Calculated properties

crystal  case  functional  remark  result
reaction Sc(C2H5)Cp2* + H* → ScCp2* + C2H6* on Al/Sc-terminated Al3Sc(111)  -  rev-vdW-DF2  this method puts whole depositions too far uphill  reaction energy E_rxn, non-interacting separate adsorbates -0.58 eV
bond cleavage in adsorbed MoO2Cl2 yielding MoOCl2* + O* on the Mo/Si termination of tetragonal MoSi2(110)  -  rev-vdW-DF2  this method puts whole depositions too far uphill  reaction energy E_rxn, non-interacting separate adsorbates -0.30 eV
SiIOC(CH3)(CHC(CH3)(O))(a) fragmentation to acac(a) + SiI(a) on (111)-oriented NiSi2 with a terminating layer of Si  acac: acetylacetonate  rev-vdW-DF2  not checked against measurements  reaction energy E_rxn, non-interacting separate adsorbates 0.59 eV
hydroxylated wurtzite ZnO(0001) surface with a bridging OH density of 5.6 nm⁻²  reaction O-H* + MoO2Cl2 → O-MoO2Cl* + HCl (first ligand exchange), surface supercell of 1.08 nm²  rev-vdW-DF2//r2SCAN+rVV10  not checked against measurements; the polar slab has an unscreened field  ΔE_rxn from the separated reactants to the separated products -1.37 eV; reaction energy for the lowest-energy site found, between separated reactants and separated products -1.66 eV; reaction energy from separated reactants to adsorbed products, before desorption -1.67 eV; energy of desorption of the gaseous product 0.30 eV
SiH2N(CH3)2* → N(CH3)2* + SiH2* on the Si-terminated ZrSi2(021) surface (c < a < b)  -  optB88-vdW//rev-vdW-DF2  not checked against measurements  reaction energy E_rxn, non-interacting separate adsorbates -0.53 eV
clean TiN(100) surface  reaction MoOCl4 → MoOCl3* + Cl* at a full inhibitor layer of acetylacetone (enol) (bound by Hacac → C5H7O2* + ½ H2; 3.4 per nm²), less one molecule per cell,, supercell area of 1.78 nm²  rev-vdW-DF2//r2SCAN+rVV10  not checked against measurements; its electronic state is in doubt  energy of the adsorbed products relative to the separated reactants -2.34 eV
MoO((CH3)3CN)* → MoO* + (CH3)3CN* on the Mo(111) surface  -  r2SCAN+rVV10//rev-vdW-DF2  this method puts whole depositions too far uphill  reaction energy E_rxn, non-interacting separate adsorbates 0.81 eV
surface reaction CH2N_ads → CH2_ads + N_ads on CoSi(100), Co/Si termination  -  RPBE//rev-vdW-DF2  not checked against measurements  reaction energy E_rxn, non-interacting separate adsorbates 0.41 eV
CHF2(ads) → CF2(ads) + H(ads) on the Ir(211) surface  -  r2SCAN+rVV10//rev-vdW-DF2  not checked against measurements  reaction energy E_rxn, non-interacting separate adsorbates -0.86 eV
fragmentation of adsorbed CH3CH into CH3 and CH adspecies on Si-terminated NbSi2(10-12)  -  RPBE//rev-vdW-DF2  not checked against measurements  reaction energy E_rxn, non-interacting separate adsorbates -0.38 eV
loss of one H atom from adsorbed CH3CHCH2 to the surface, forming CH2CHCH2* and H*, on Si-terminated CoSi2(111)  -  RPBE//rev-vdW-DF2  not checked against measurements  reaction energy E_rxn, non-interacting separate adsorbates -0.01 eV
fragmentation of adsorbed Ti(C2H5)F3 into TiF3 and C2H5 adspecies on Al-terminated Al3Ti(110)  -  RPBE//rev-vdW-DF2  this method puts whole depositions too far uphill  reaction energy E_rxn, non-interacting separate adsorbates 0.37 eV
a-Al2O3 with an OH site density of 7.2 sites/nm²  reaction nPrCOOH → C4H7O2* + H* (nPrCOOH = butanoic acid), supercell area of 1.11 nm²  optB88-vdW//r2SCAN+rVV10  not checked against measurements; one patch of a glass that a learned potential made; other bonds change too; the slab has a lower form  energy of the adsorbed products relative to the separated reactants -1.67 eV
(0001) surface of ruthenium carrying 4.0 Cl per nm² on the terrace  etch step *RuCl2 + *Cl → RuCl3(g) (the Ru is an adatom, and takes Cl from the terrace), cell area 1.01 nm²  rev-vdW-DF2//r2SCAN+rVV10  not checked against measurements; a structure isn't fully relaxed  energy of reaction forming the adsorbed product, lowest-energy structure found 1.02 eV
surface reaction CHOH_ads → COH_ads + H_ads on Ti5Si3(0001), Si/Ti termination  -  RPBE//rev-vdW-DF2  not checked against measurements; its magnetic state may differ from rev-vdW-DF2's; the program warned about an electronic state  reaction energy E_rxn, non-interacting separate adsorbates -0.70 eV
the reaction CH3CH(CH)NCH* → CH3CHCH* + HCN* on Al/Co-terminated CoAl(110)  -  RPBE//rev-vdW-DF2  not checked against measurements  reaction energy E_rxn, non-interacting separate adsorbates -0.85 eV
methylated amorphous SiO2 with 2.8 × 10¹⁴ Si-CH3/cm² and 1.4 × 10¹⁴ OH/cm² (SiOCH model)  reaction O-H* + SiH3(NiPr2) → O-SiH2(NiPr2)* + H2 (SiH3(NiPr2) = (diisopropylamino)silane), supercell area of 1.45 nm²  ωB97M-V//r2SCAN+rVV10  not checked against measurements; one patch of a glass that a learned potential made; the slab may have a lower form  energy of the adsorbed products relative to the separated reactants -1.72 eV; ΔE_rxn (separated reactants → separated products) -1.66 eV; energy required to desorb the gaseous product 0.06 eV
the reaction SiI3* → SiI2* + I* on Ni-terminated δ-Ni2Si(100) (axes b < a < c)  -  optB88-vdW//rev-vdW-DF2  not checked against measurements; a bond is so stretched that an adsorbate may be little more than its pieces  reaction energy E_rxn, non-interacting separate adsorbates -0.82 eV
methylated silica glass (SiCOH) with equal numbers of methyl groups and Si atoms (simulation cell Si22C22O33H66)  reaction Si-CH3 + HCl → Si-Cl + CH4 of one molecule with one Si-CH3 bond, average of 3 typical bonds  PBE0-D3(BJ) on r2SCAN+rVV10 geometries  the same calculation in r2SCAN+rVV10 missed its lab check on reaction energies; the glass is a bond-switching model  ΔEr (free gas + empty glass → reacted glass + free gaseous byproduct, < 0 if favorable) -1.05 eV
SnF4(001)  ligand transfer F* + Si(CH3)4 → CH3* + SiF(CH3)3, which hands CH3 to a top Sn atom (originally bonded to 6 F), 1.65 nm² cell  ωB97M-V//r2SCAN+rVV10  not checked against measurements  ΔE_rxn (separated reactants → separated products) -1.61 eV
reaction HMe-amd* → Me-amd* + H* on Ru/Si-terminated CsCl-type RuSi(110)  HMe-amd: N,N'-dimethylacetamidine, Me-amd: N,N'-dimethylacetamidinate  RPBE//rev-vdW-DF2  not checked against measurements  reaction energy E_rxn, non-interacting separate adsorbates -0.03 eV
clean silicon (100) surface with buckled dimers in a p(2×2) arrangement  etch step XeF2(g) → 2 F (each on 1 Si) + Xe (near the surface, with no covalent bond to it) (XeF2 breaking its Xe-F bond), in-plane cell area of 1.18 nm²  r2SCAN+rVV10  not checked against measurements  ΔE (separated reactants → product) -8.44 eV
H-elimination step SiH3OCH(CH2N(CH3)2)(CH3)(ad) → SiH2OCH(CH2N(CH3)2)(CH3)(ad) + H(ad) on the Ni/Si termination of NiSi(111)  -  r2SCAN+rVV10//rev-vdW-DF2  not checked against measurements  reaction energy E_rxn, non-interacting separate adsorbates -1.37 eV
dissociation step Mo(NH)(CO)4(ad) → Mo(CO)4(ad) + NH(ad) on β-Mo2N(001) with mixed Mo/N termination  -  r2SCAN+rVV10//rev-vdW-DF2  this method puts whole depositions too far uphill; a bond is so stretched that an adsorbate may be little more than its pieces; a ligand is bound by another atom than usual  reaction energy E_rxn, non-interacting separate adsorbates -0.10 eV